crystal, space group, case, functional, remark, result
magnesium rhodium germanide Mg2Rh3Ge2, #166, "(10-11) slab, 10.9-Å-thick slab", DFT-r2SCAN, -, average nearest-neighbour interatomic distance 2.507 Å; slab thickness between the outermost nuclei 9.677 Å; minimum distance between any two atoms 2.382 Å
scandium tin nitride Sc2SnN, -, "slab model of the (11-20) surface, around 10 Å in thickness, indices relative to the ordered structure's axes, outermost Sc exchanged for Y", DFT-r2SCAN, -, theoretical E_gap 0.00 eV
Hf3ZrS7Te, #156, "P atom occupying a S lattice site (site 4 of 7), site fraction 1/28", r2SCAN+D3(BJ), -, ΔE_sub 2.91 eV
zirconium lead phosphide Zr5Pb3P, #193, "neutral Pb vacancy, 36-atom host supercell, chemical potentials taken from the elemental phases", DFT-r2SCAN, -, formation enthalpy 3.29 eV
AgGaS2 (silver gallium sulfide), #140, -, DFT-HSE06, -, median ħω of optical transitions 6.446 eV
PbSbO2I(100), #63, 5.7-Å-thick slab, MACE-MPA-0 (machine-learned potential), -, surface energy σ 0.33 J/m2
6R-tantalum disulfide, -, "Te atom occupying a S lattice site (site 1 of 4), site fraction 1/16", PBEsol+D3(BJ), "doubtful: the cells may differ in a second way, such as a distortion that only some of them made, so their differences needn't come from the stated change", ΔE_sub 1.35 eV
rubidium beryllium chloride RbBeCl3, #36, "neutral Be vacancy, 30-atom host supercell, chemical potentials taken from the elemental phases", DFT-PBEsol, -, formation enthalpy 4.96 eV
yttrium lutetium oxide YLuO3, #148, -, DFT-PBEsol, -, GH 68.09 GPa; polycrystalline Young's modulus (Hill) 178.0 GPa; C11 278.3 GPa; C12 139.6 GPa; C13 99.55 GPa
Sn3PtS4Se4, Pm, "neutral S vacancy (site 1 of 4), 24-atom cell, from the pure elements", optB88-vdW, doubtful: it includes the strain energy of another functional's geometry, formation enthalpy 1.42 eV
Hg2SiTe4, I-42m, -, DFT (LDA), doubtful: it includes the strain energy of another functional's geometry, ΔHf -0.04 eV atom⁻¹
ordered Sc0.8Al0.2N, #87, -, DFT-r2SCAN, -, a-axis lattice constant 6.988 Å; length of lattice vector c 4.461 Å
MgCd4BeS3Te3, #8, -, DFT-r2SCAN, -, ΔHf -0.77 eV atom⁻¹
hafnium tantalum selenide Hf3TaSe8, #10, "freestanding sheet, layer count 2", rVV10, -, cleaving energy 0.43 J/m2
yttrium indium selenide Y7In2Se3, #12, -, BLYP, doubtful: it includes the strain energy of another functional's geometry, In3Se–Y3Se mixing energy (R-3m endmembers as reference) -276.9 meV atom⁻¹
Np2TaRh9 intermetallic, #164, -, DFT-HSE06, -, theoretical E_gap 0.00 eV
hexagonal Sb2Te, -, "Rh atom occupying a Sb lattice site (site 1 of 3), site fraction 1/24", r2SCAN+D3(BJ), -, a-axis lattice constant 4.263 Å; length of lattice vector c 17.50 Å; average of the 3 shortest interatomic distances from the doping site 2.661 Å; relative change in mean atomic volume -3.465 %
tantalum nickel phosphide Ta5Ni4P4, #2, "neutral P vacancy, 26-atom host supercell, chemical potentials taken from the elemental phases", DFT-PBEsol, -, formation enthalpy 4.00 eV
titanium aluminum bromide TiAl2Br8, #15, -, HSE06+D3(BJ), -, theoretical electronic gap between occupied and empty levels 2.850 eV; maximum spin magnetic moment on a single atom 1.640 μ_B
YPtGa4 intermetallic, #63, "(110) slab, 12.2-Å-thick slab", r2SCAN+SOC, doubtful: it includes the strain energy of another functional's geometry, surface energy σ 1.22 J/m2
CaLaPdAu intermetallic, -, "slab model of the (110) surface, ≈10 Å thick, Au → Ni substitution at the outermost Au sites", DFT-PBEsol, -, average nearest-neighbour interatomic distance 2.809 Å; height difference Δz between the highest and lowest atoms 7.854 Å; nearest-neighbor distance between a substituted site and the rest of the film 2.639 Å
BaNbP2O8, #12, "S atom occupying an O lattice site (site 2 of 3), site fraction 1/24", r2SCAN+D3(BJ), "doubtful: the average over energy may be far from the value at the Fermi level itself, and can even change the other way", density of states within about 0.4 eV of the Fermi energy 0.451 states/eV per atom
VPt2S4Te2, #12, -, PBEsol+DMFT, -, maximum long-time d-shell magnetic moment in the paramagnetic phase 1.599 μ_B; highest instantaneous on-site magnetic moment of the d electrons 2.240 μ_B; quasiparticle mass renormalization 2.656
PbZrO3 (lead zirconate), #14, "neutral O interstitial, 40-atom host supercell", r2SCAN+rVV10, -, theoretical width of the largest electronic gap close to EF 1.869 eV; theoretical electronic gap between occupied and empty levels 1.869 eV
strontium lead copper oxide SrPb3Cu2O6, #5, -, HSE12, doubtful, magnetization M 0.00 μ_B/atom
Mn4Co3Ni, I4/mmm, "(100) surface, 8.0 Å film", r2SCAN+rVV10, -, E_vac − EF 4.46 eV
yttrium scandium selenide Y4ScSe7, #8, "neutral Y vacancy (site 1 of 4), 36-atom host supercell, chemical potentials taken from the elemental phases", DFT-PBEsol, -, formation enthalpy 3.80 eV
L12 Ni3Sn, -, "Ru atom occupying a Sn lattice site, site fraction 1/8", DFT-PBEsol, -, density of states within about 0.4 eV of the Fermi energy 0.904 states/eV per atom; spin polarization near EF -2.25 %; total magnetic moment per cell 2.137 μ_B; maximum spin magnetic moment on a single atom 0.807 μ_B
titanium manganese sulfide TiMnS4, #10, -, rVV10, -, incompressibility 37 GPa
CsRb2YI6, R3, -, DFT-r2SCAN, -, a-axis lattice constant 9.028 Å; length of lattice vector c 23.07 Å
Sc3CoZn2 intermetallic, #123, "neutral Sc vacancy (next to 4 Co, 6 Sc and 4 Zn), 24-atom host supercell", BEEF-vdW, -, density of states within about 0.4 eV of the Fermi energy 0.815 states/eV per atom; spin polarization near EF -0.71 %; maximum spin magnetic moment on a single atom 0.681 μ_B
vanadium molybdenum boride V2MoB6, #191, "W atom occupying a vanadium lattice site, site fraction 1/6", BLYP, -, density of states within about 0.4 eV of the Fermi energy 0.463 states/eV per atom